Calculated properties

- freestanding ZrO2 membrane with (100) faces and 4 cation layers, derived from the polar oIII polymorph (Pca2_1), polar axis c, bare: r²SCAN+rVV10 (remark: not checked against measurements; it may have no barrier to the lower form; only metastable; the k-mesh can miss a band edge) ionization energy (IE) on the side with the higher vacuum energy 7.40 eV, ionization energy (IE) on the side with the lower vacuum energy 7.06 eV, χ (face with higher E_vac) 3.90 eV, χ (surface with lower E_vac) 3.56 eV, calculated band gap (counting any surface states) 3.50 eV
- free-standing (001) slab of antipolar orthorhombic (Pbca) HfO2 with 4 cation layers, indexed on a 10.0 × 5.2 × 5.0 Å cell, bare: r²SCAN+rVV10 (remark: the same calculation in HSE06 missed its lab check; the k-mesh can miss a band edge) IP (bulk VBM, average of both sides) 6.76 eV
- freestanding (-101)-oriented monoclinic Hf0.5Zr0.5O2 (P21/c) thin film with a thickness of 8 cation layers, Hf and Zr in alternate planes, with 1 × (O replaced by NH) on each face per 35 Å² cell: r²SCAN+rVV10 (remark: the same calculation in HSE06 missed its lab check; sensitive to the arrangement of H; the k-mesh can miss a band edge) IP (bulk VBM, average of both sides) 6.35 eV